r²SCAN predicts that Sc5Au4Ga (space group P4/mmm, #123) has a mean Bader charge on scandium atoms of 1.61 e, a mean Bader charge on gold atoms of -1.67 e and a mean Bader charge on gallium atoms of -1.35 e.
r²SCAN predicts that Sc3Ni4As4 (space group Immm, #71) has a mean Bader charge on scandium atoms of 1.57 e, a mean Bader charge on nickel atoms of -0.17 e and a mean Bader charge on arsenic atoms of -1.01 e.
r²SCAN predicts that YNiPb (space group Pnma, #62) has a mean Bader charge on yttrium atoms of 1.64 e, a mean Bader charge on nickel atoms of -0.75 e and a mean Bader charge on lead atoms of -0.89 e.
r²SCAN predicts that Ca2Au4ZnGa3 (space group P-4m2) has a mean Bader charge on calcium atoms of 1.47 e, a mean Bader charge on gold atoms of -1.08 e, a mean Bader charge on zinc atoms of 0.32 e and a mean Bader charge on gallium atoms of 0.35 e.
r2SCAN+rVV10 gives HgCdSe2 (space group P-4m2) a mean Bader charge on mercury atoms of 0.44 e, a mean Bader charge on cadmium atoms of 0.81 e and a mean Bader charge on selenium atoms of -0.62 e.
r2SCAN+U predicts that MnVO(PO4) (space group P-1) has a mean Bader charge on manganese atoms of 1.54 e, a mean Bader charge on vanadium atoms of 2.01 e, a mean Bader charge on phosphorus atoms of 3.88 e and a mean Bader charge on oxygen atoms of -1.49 e.
r²SCAN gives Sc2Zr3TaN6 (space group C2/m, #12) a mean Bader charge on scandium atoms of 1.79 e, a mean Bader charge on zirconium atoms of 1.98 e, a mean Bader charge on tantalum atoms of 2.09 e and a mean Bader charge on nitrogen atoms of -1.94 e.
r²SCAN predicts that KTP-type KGa(PO4)F has a mean Bader charge on potassium atoms of 0.89 e, a mean Bader charge on gallium atoms of 2.14 e, a mean Bader charge on phosphorus atoms of 3.89 e, a mean Bader charge on oxygen atoms of -1.53 e and a mean Bader charge on fluorine atoms of -0.79 e.
r²SCAN predicts that SrCuZrS3 (space group Cmcm, #63) has a mean Bader charge on strontium atoms of 1.52 e, a mean Bader charge on copper atoms of 0.41 e, a mean Bader charge on zirconium atoms of 1.91 e and a mean Bader charge on sulfur atoms of -1.28 e.
r²SCAN predicts that SrNb6Sn6 (space group P6/mmm, #191) has a mean Bader charge on strontium atoms of 1.25 e, a mean Bader charge on niobium atoms of 0.50 e and a mean Bader charge on tin atoms of -0.70 e.
r2SCAN+rVV10 gives GeSbS (space group Pnna, #52) a mean Bader charge on germanium atoms of 0.64 e, a mean Bader charge on antimony atoms of 0.12 e and a mean Bader charge on sulfur atoms of -0.76 e.
r2SCAN+rVV10 predicts that BaZnS2 (space group Pnma) has a mean Bader charge on barium atoms of 1.48 e, a mean Bader charge on zinc atoms of 0.92 e and a mean Bader charge on sulfur atoms of -1.20 e.
r²SCAN predicts that Sc6Ru5Cu (space group Immm, #71) has a mean Bader charge on scandium atoms of 1.48 e, a mean Bader charge on ruthenium atoms of -1.58 e and a mean Bader charge on copper atoms of -1.01 e.
r2SCAN+U+rVV10 predicts that Co(PF6)2 (space group P-1, #2) has a mean Bader charge on cobalt atoms of 1.62 e, a mean Bader charge on phosphorus atoms of 3.99 e and a mean Bader charge on fluorine atoms of -0.80 e.
r2SCAN+rVV10 predicts that Ba2SrCaSb2O (space group Immm, #71) has a mean Bader charge on barium atoms of 1.31 e, a mean Bader charge on strontium atoms of 1.39 e, a mean Bader charge on calcium atoms of 1.43 e, a mean Bader charge on antimony atoms of -1.96 e and a mean Bader charge on oxygen atoms of -1.53 e.
r²SCAN gives Li3Cm(BO3)2 (space group P2_1/c, #14) a mean Bader charge on lithium atoms of 0.90 e, a mean net atomic charge of curium from Bader analysis of 2.16 e, a mean Bader charge on boron atoms of 2.40 e and a mean Bader charge on oxygen atoms of -1.61 e.
r2SCAN+rVV10 predicts that RbAgPtCl6 (space group P312, #149) has a mean Bader charge on rubidium atoms of 0.89 e, a mean Bader charge on silver atoms of 0.63 e, a mean Bader charge on platinum atoms of 1.10 e and a mean Bader charge on chlorine atoms of -0.44 e.
r2SCAN+rVV10 gives CaLa4Bi5 (space group Immm, #71) a mean Bader charge on calcium atoms of 1.41 e, a mean Bader charge on lanthanum atoms of 1.54 e and a mean Bader charge on bismuth atoms of -1.52 e.
r²SCAN gives VWMo4 (space group Cmmm, #65) a mean Bader charge on vanadium atoms of 0.80 e, a mean Bader charge on tungsten atoms of -0.31 e and a mean Bader charge on molybdenum atoms of -0.12 e.
r²SCAN predicts that CoAl2 (space group Fd-3m) has a mean Bader charge on cobalt atoms of -3.34 e and a mean Bader charge on aluminum atoms of 1.67 e.
r2SCAN+rVV10 predicts that OsBr2Cl8 (space group C2/m) has a mean Bader charge on osmium atoms of 1.71 e, a mean Bader charge on bromine atoms of 0.31 e and a mean Bader charge on chlorine atoms of -0.29 e.
r2SCAN+rVV10 gives BiNi2Te3 (space group R-3m, #166) a mean Bader charge on bismuth atoms of 0.37 e, a mean Bader charge on nickel atoms of -0.05 e and a mean Bader charge on tellurium atoms of -0.09 e.
r²SCAN gives Sc2HfZn8 (space group C2/m, #12) a mean Bader charge on scandium atoms of 1.47 e, a mean Bader charge on hafnium atoms of 1.40 e and a mean Bader charge on zinc atoms of -0.54 e.
r²SCAN gives Ba2Pd2In (space group Fdd2, #43) a mean Bader charge on barium atoms of 1.16 e, a mean Bader charge on palladium atoms of -1.01 e and a mean Bader charge on indium atoms of -0.29 e.
r2SCAN+rVV10 predicts that AuI (space group P4_2/ncm, #138) has a mean Bader charge on gold atoms of 0.04 e and a mean Bader charge on iodine atoms of -0.04 e.
r²SCAN gives LiCmMo2O8 (space group I-4, #82) a mean Bader charge on lithium atoms of 0.94 e, a mean net atomic charge of curium from Bader analysis of 2.26 e, a mean Bader charge on molybdenum atoms of 2.76 e and a mean Bader charge on oxygen atoms of -1.09 e.
r2SCAN+rVV10 predicts that CsTlGa2Br8 (space group R-3) has a mean Bader charge on cesium atoms of 0.87 e, a mean Bader charge on thallium atoms of 0.73 e, a mean Bader charge on gallium atoms of 1.40 e and a mean Bader charge on bromine atoms of -0.55 e.
r2SCAN+rVV10 gives Cs4Pb3Cl10 (space group I4/mmm, #139) a mean Bader charge on cesium atoms of 0.89 e, a mean Bader charge on lead atoms of 1.31 e and a mean Bader charge on chlorine atoms of -0.75 e.
r2SCAN+U predicts that CrV3O9 (space group C2/c, #15) has a mean Bader charge on chromium atoms of 2.00 e, a mean Bader charge on vanadium atoms of 2.33 e and a mean Bader charge on oxygen atoms of -1.00 e.
r2SCAN+rVV10 gives CsNaZrSe3 (space group Cmcm, #63) a mean Bader charge on cesium atoms of 0.82 e, a mean Bader charge on sodium atoms of 0.85 e, a mean Bader charge on zirconium atoms of 1.99 e and a mean Bader charge on selenium atoms of -1.22 e.
r²SCAN predicts that NaCrVSe4 (space group Pm, #6) has a mean Bader charge on sodium atoms of 0.86 e, a mean Bader charge on chromium atoms of 1.24 e, a mean Bader charge on vanadium atoms of 1.45 e and a mean Bader charge on selenium atoms of -0.89 e.
r²SCAN gives Y2ScGa2 (space group P4/mbm) a mean Bader charge on yttrium atoms of 1.48 e, a mean Bader charge on scandium atoms of 0.92 e and a mean Bader charge on gallium atoms of -1.94 e.